First-principles data

[DFT-r2SCAN] GaN (#186), ordered Sc-for-Ga substitution (1 per 8 Ga sites), hexagonal wurtzite, P3m1-symmetric Ga₇ScN₈ cell with no net charge, stretched along [0001], free of lateral and shear stress (remark: not checked against measurements; earlier instabilities weren't tested): ideal tensile strength (first peak of the true stress) = 30.1 GPa, engineering tensile strain at the peak stress = 13.3 %, change in the ideal tensile strength from the pure host's = -12.8 %
[DFT-PBEsol] perovskite SrTiO₃/SrHfO₃ (110) superlattice, superlattice of 3 and 1 alternating cation planes, stress-free, P21, pseudocubic a ≤ b, clamped single domain at 0 K (remark: the same calculation in r2SCAN+rVV10 missed its lab check; the cell is polar, so this may be a frozen ferroelectric's response; omits the quantum motion that keeps real SrTiO3 non-polar): lowest principal static permittivity = 40.0, middle principal static permittivity = 85.3, highest principal static permittivity = 144
[PBE0-D3(BJ)/SMD//B3LYP-D4] the aqueous cleavage of the Si-Ge bond of SiH(OH)2-GeH3 (a cluster model of SiGe) by water (helped by NH3), 3 further explicit waters, etchant at 1 mol/L, associative path (remark: this method missed its lab check; the change with temperature is unreliable; ωB97M-V's barriers for Ge and SiGe are far above those from measured etch rates): log10 of the Eyring rate per bond in s⁻¹ (80 °C, 1 mol/L of etchant) = 3.9
[PBEsol ΔSCF on r²SCAN geometries] Ge, antimony–vacancy pair (E center) (Sb_Ge–V_Ge), at the measured lattice, charge -3, atom: Ge with 3 Ge at 2.45 to 2.46 Å and 1 Sb at 2.66 Å, 2.7 Å from the defect (remark: such values missed their lab check; one k-point can split like atoms by about 0.3 eV; less sure, as charge may have moved towards the hole): core-level Ge 2p binding-energy shift (relative to the perfect crystal) = -0.56 eV
[ωB97M-V/SMD//B3LYP-D4] fifth intermediate in the aqueous cleavage of the Si-N bond of SiF3-NHSiF3 (a cluster model of silicon nitride) by water (helped by H3PO4), 3 further explicit waters, etchant at 1 mol/L, associative path; at this point: adduct: Si-N Wiberg bond order (bond to the leaving group) = 0.35, intrinsic atomic orbital charge on the central Si = 2.03 e, intrinsic atomic orbital charge on the leaving N = -1.00 e, Si-O Wiberg bond order (new bond) = 0.75
[DFT-r2SCAN] an O vacancy near the interface of SiO2 on the polar faces of Al0.25Ga0.75N, 1.0 Å into the amorphous SiO2 from interface 1, the metal face, (0001), of Al0.25Ga0.75N against SiO2, at a site bonded to 1 Al + 1 Si (remark: one site in one model; a metastable level in HSE06; the same calculation in HSE06 missed its lab check): transition level above valence band of Al0.25Ga0.75N (+1/0) = 1.37 eV
[HSE06-D3(BJ)//r²SCAN+rVV10 with a ωB97M-V cluster correction] otherwise H-covered Ge(001) with a (2×1) reconstruction, reaction F* + H* → HF(g) (recombinative desorption) at facing atoms of two dimer rows (Ge-F and Sn-H), surface cell area 2.56 nm² (remark: r2SCAN+rVV10 missed its lab check on barriers; a state with two lone dangling bonds may have a lower, spin-polarized form): activation barrier = 2.12 eV, reverse barrier (from the adsorbed products) = 0.64 eV, overall barrier (largest rise from any state to a later one, desorption included) = 2.12 eV
[DD-PBE0] oxygen interstitial defect in a-Ga-Zn-O, Ga/Zn = 1/2, relative to (1/2)O₂ with E_F at the CB minimum, site whose relaxed q = 0 state is a peroxy group, bonds in Å: first O to Ga 1.86 and Zn 2.09, second O to Zn 1.91 and 2.12 (remark: a learned potential made the glass; not checked against measurements, and a related check on crystals missed; a single hole may be bound too weakly; one site in one model; includes a lasting rearrangement of the glass; a lower form of another sort isn't counted): formation energy (charge -1) = -0.29 eV
[RPBE] W replacing Ti at the Si-terminated 3C-SiC(111)/C54 TiSi₂(001) coincidence interface, interfacial area of 0.59 nm² per solute, 3:7 surface-cell matching, rotated 10.7°, strains of 1.6% and 1% applied to SiC, a the shortest and c the longest lattice axis (remark: the same calculation in r2SCAN missed its lab check; an idealized interface, with no sites tried inside the SiC): Rice-Wang change in the work of separation per solute atom (negative if embrittling) (solute on the TiSi2 fracture surface) = 0.11 eV
[DFT-HSE06] theta-Al₂O₃, defect pair of hafnium incorporated on the aluminum sublattice and silicon incorporated on the aluminum sublattice (Hf_Al–Si_Al), charge +1, spin 1/2, on the Al site with 4 O at a mean 1.77 Å and the Al site with 6 O at a mean 1.93 Å, about Cs symmetry, nucleus: O with 1 Si at 1.63 Å and 2 Al at 1.97 Å, 3.4 Å from the atom with the most spin (remark: this charge is never the stable one): isotropic ¹⁷O hyperfine coupling a = -27.2 MHz, axial ¹⁷O hyperfine coupling b (A∥ = a + 2b) = -2.15 MHz, quadrupole coupling eQVzz/h of ¹⁷O = -3.90 MHz, field-gradient asymmetry η = 0.88, net spin on the atom (in its Voronoi cell) = 0.036 electrons, net s spin on the atom (in its PAW sphere) = 0.003 electrons
[B3LYP-D4/C-PCM] hydrolytic transition state of the Zr-O bond of cluster Zr(OH)₃-OZr(OH)₃ (ZrO₂ model) in water, 4 further explicit waters, in pure water, hydrolysis; at this point: Zr-O breaks: Zr-O distance (bond to the leaving group) = 2.762 Å, magnitude of the imaginary frequency = 79 cm-1
[G0W0@ωB97X-D3(BJ)//ωB97X-D3(BJ)] gaseous SeBr, name: selenium monobromide (remark: not checked against measurements): binding energy of occupied level 1 (counted from the highest, with levels of like energy grouped) = 9.0 eV, binding energy of occupied level 2 (counted from the highest, with levels of like energy grouped) = 9.4 eV, binding energy of occupied level 3 (counted from the highest, with levels of like energy grouped) = 10.2 eV, binding energy of occupied level 4 (counted from the highest, with levels of like energy grouped) = 11.7 eV, binding energy of occupied level 5 (counted from the highest, with levels of like energy grouped) = 12.2 eV, binding energy of occupied level 6 (counted from the highest, with levels of like energy grouped) = 12.7 eV
[rev-vdW-DF2//r²SCAN+rVV10] surface-chlorinated monoclinic HfO₂(-111) (Cl coverage: 9.2 atoms/nm²), ligand transfer Cl* + Ga(CH3)3 → CH3* + GaCl(CH3)2, which hands CH3 to a top Hf atom (originally bonded to 4 O and 3 Cl), surface unit cell of 1.31 nm² (remark: not checked against measurements; includes the strain of a crowded layer): adsorption energy before reaction (negative if bound) = -0.42 eV
[rev-vdW-DF2] low-cristobalite SiO₂(101) (single-silanol coverage: 4.9 nm⁻²), band of the bend of OH bonded to Hf and Si (mixed with the Si-O stretch of O bonded to Hf and Si; 2 modes per cell) at the reacting site after the step O-HfCl3* + MeNH2 → O-HfCl2(NHMe)* + HCl (earlier: HfCl4 binds at O-H and loses Cl as HCl), 1.6 nm² supercell (remark: such values missed their lab check in r2SCAN+rVV10; the product may have lower forms): harmonic wavenumber (intensity-weighted mean) = 1004 cm-1
[PBE0-D3(BJ) on r²SCAN+rVV10 geometries] Zr₂Al₂O₇ glass, reaction Al-O + H2 → Al-H + H-O of one molecule with one Al-O bond, lowest located in a site search for this bond type (remark: barely checked against measurements; a learned potential made the glass; probably about 0.2 eV too low, to judge by coupled cluster on molecules; the search is unsure in glasses with a metal): transition-state energy (relative to the free gas and the empty glass) = 1.12 eV
[DFT-r2SCAN] cubic PtAl₂ (#225), sulfur interstitial (Sᵢ), most stable site, S replaces Pt and kicks it off its lattice site, S bonded to 8 Al, displaced Pt off-lattice (remark: rough, from a coarse k-mesh): relaxation volume = 10.6 Å³
[RPBE//rev-vdW-DF2] CH₃* on Al/Co-terminated CoAl(110) precovered with 6.6 CO/nm², 0.91 nm² surface supercell (remark: the same calculation in rev-vdW-DF2 missed its lab check on clean surfaces): adsorption energy (negative if bound) = -1.14 eV, change in adsorption energy from the clean surface (positive if weaker) = 0.56 eV
[harmonic transition-state theory on RPBE//rev-vdW-DF2] reaction Al(CH3CH(CH2)CH3)2(Me-amd)* → Al(CH3CH(CH2)CH3)2* + Me-amd* on Al/Cu-terminated θ-CuAl2(101), Me-amd: N,N'-dimethylacetamidinate: log10 of the backward rate constant in s⁻¹ (300 °C, per site at unit coverages) = 8.4, log10 of the reaction probability per collision from the gas (300 °C) = -12.1
[DFT-r2SCAN] cubic Y₂O₃, vanadium incorporated on the yttrium sublattice, lowest-energy configuration for each charge state (remark: the supercell may bias an open shell's anisotropy; not checked against measurements): slope of the formation energy with tensile biaxial strain in the (001) plane (charge +1, Fermi level at the valence band top, minimum over orientations) = 111 meV/%, slope of the formation energy with tensile biaxial strain in the (001) plane (charge +1, Fermi level at the valence band top, maximum over orientations) = 147 meV/%, slope of the formation energy with tensile strain under uniaxial stress along [110] (charge +1, Fermi level at the valence band top, minimum over orientations) = 41 meV/%, slope of the formation energy with tensile strain under uniaxial stress along [110] (charge +1, Fermi level at the valence band top, maximum over orientations) = 59 meV/%
[DFT-PBEsol] bare Mo(110), band of the C-O stretch of O bonded to C and Mo (one mode per cell) at the reacting site after the step W(CO)6 → W(CO)5* + CO*, 1.1 nm² cell (remark: such values missed their lab check in r2SCAN+rVV10; the product may have lower forms): harmonic wavenumber = 1241 cm-1
[DFT-r2SCAN] monoclinic ZrO₂, defect pair of chlorine incorporated on the oxygen sublattice and tantalum incorporated on the zirconium sublattice (Cl_O–Ta_Zr), O site (3 × Zr, 2.05–2.16 Å), q = -2 (remark: such values missed their lab check, which had only other elements): initial-state Zr 3d binding-energy shift from the perfect crystal (one atom 2.9 Å from the defect's centre) = -0.35 eV, initial-state Zr 3d binding-energy shift from the perfect crystal (one atom 3.6 Å from the defect's centre, the lower in value of 2 sorts there) = -1.82 eV, initial-state Zr 3d binding-energy shift from the perfect crystal (one atom 3.6 Å from the defect's centre, the higher in value of 2 sorts there) = -0.07 eV, initial-state Zr 3d binding-energy shift from the perfect crystal (one atom 4.0 Å from the defect's centre) = -0.88 eV, initial-state Zr 3d binding-energy shift from the perfect crystal (one atom 4.1 Å from the defect's centre) = -1.13 eV
[r²SCAN on HSE06 geometries] β-Ga₂O₃ (#12), defect pair of beryllium incorporated on the gallium sublattice and beryllium incorporated on the gallium sublattice (Be_Ga–Be_Ga), charge -1, spin 1/2, on the Ga site with 4 O at a mean 1.84 Å and the Ga site with 4 O at a mean 1.84 Å, about Cs symmetry, nucleus: Be with 4 O at 1.64 to 1.81 Å, part of the defect, 1.81 Å from the atom with the most spin, mean of 2 alike: isotropic ⁹Be hyperfine coupling a = 3.37 MHz, axial ⁹Be hyperfine coupling b (A∥ = a + 2b) = -1.11 MHz, quadrupole coupling eQVzz/h of ⁹Be = 0.74 MHz, net spin on the atom (in its Voronoi cell) = -0.009 electrons
[PBEsol (partly with r²SCAN force constants) + T-matrix] AlN, cerium incorporated on the aluminum sublattice (Ce_Al), q = +1 (remark: not checked against measurements; the defect's scattering is probably a little low; a charged defect's resonance can depend on the cell's size): lowest resonant phonon-scattering frequency (sharp or broad, from the scattering phase shifts) = 2.4 THz
[r²SCAN-D4//ωB97X-D3(BJ)] the gas-phase protolysis AlH(CH3)2 + (CH3)2NNH2 → Al(CH3N(CH3)NH)(CH3)2 + H2: reaction enthalpy at 298 K = -102.8 kJ/mol